Computed values

orthorhombic C1 Hf1 Si1 Ti1 [Pmn2_1, No. 31] by PBE -> electronic density of states near the Fermi level (within about 0.2 eV) 0.344 states/eV per atom